Computed values

Calculations on Al on Si's site next to B on Si's site in 4H-SiC (P63mc) (in its lowest form at each charge) with HSE06 (remark: the pair may not be bound; its two charges lie on unlike sites or axes; it may have changed its form; not checked against measurements) yield an ε(-1/-2) − E_VBM at -2% biaxial (001) strain of 0.971 eV.